First-principles data

## hexafluoroacetylacetone (enol) adsorbed on Ru(0001), with a full layer of H in fcc hollows, molecular adsorbate, areal density 0.99 nm⁻²
r2SCAN+rVV10 results
shortest nonbonded distance from adsorbate F to surface Ru: 3.54 Å
largest change in C-F bond length on adsorption: 0.019 Å